First-principles data

Calculations on random substitution of aluminum by cobalt in Al (space group Fm-3m, No. 225) (12.0 per 100 host sites, ferromagnetic initial configuration) with PBEsol yield a typical Co–Co NN distance of 3.07 Å, a typical d_NN(Co→Al) of 2.54 Å and a typical Al–Al NN distance of 2.67 Å.